First-principles data

compound, symmetry, functional, electronic DOS in a window of about ±0.4 eV centered on the Fermi energy [states/eV per atom]
ordered Hf₀.₅Ti₀.₅TaGe, I4mm, HSE06, 0.388